First-principles data

* OH-terminated amorphous SiO2 (4.1 OH nm⁻²), reaction O-[C3H9Si]* + ZnEt2 → O-ZnEt* + [C3H9Si]Et (ZnEt2 = diethylzinc) at a full inhibitor layer of (dimethylamino)trimethylsilane (bound by SiMe3(NMe2) + H* → SiC3H9* + C2H7N; 2.8 per nm²), 1.45 nm² supercell: rev-vdW-DF2//r²SCAN+rVV10 (remark: not checked against measurements; one patch of a glass that a learned potential made; the slab has a lower form) apparent barrier (transition state vs. separated reactants) 1.68 eV, activation barrier from the adsorbed state 2.14 eV, energy of the adsorbed products relative to the separated reactants -0.32 eV, reaction energy between isolated reactants and isolated products 0.15 eV